DFT results

Ge2SiN4 [P2_1/m, monoclinic] | HSE06@PBE | calculated lowest direct bandgap: 4.466 eV
In2Al3P2As3 [R3m, rhombohedral], (11-20)-oriented surface, 4.1 Å film | DFT-PBE | calculated lowest direct bandgap: 1.987 eV